Simulation summary

- La2W2O9 [P-1], interstitial O: HSE06 trap level Et − Ev (0/2-) 2.39 eV, trap depth Ec − Et (0/2-) 2.09 eV
- Al4B6O15 [R3], Al self-interstitial: HSE06 trap level Et − Ev (2-/3-) 7.09 eV, trap depth Ec − Et (2-/3-) 0.67 eV
- α-SnS [Pnma], neutral S vacancy, S-rich: r2SCAN+rVV10 formation energy E_f 2.49 eV
- ZnTe, V migration by the interstitial mechanism, zinc-blende, charge 0, unpaired electrons: 3: r2SCAN (remark: The search reached its limit of time before it had tried every likely hop, so a lower path is likelier than usual; In r2SCAN, at the highest saddle, a mostly filled level lies 0.31 eV above the host's conduction edge, so with that method's gap the defect may not hold this charge there; If the spin changes on the way, to 5 unpaired electrons, the barrier in r2SCAN could be as low as 0.73 eV; If the spin changes on the way, to 5 unpaired electrons, the barrier in HSE06 could be as low as 0.82 eV; this method missed its lab check) 3D migration barrier 0.88 eV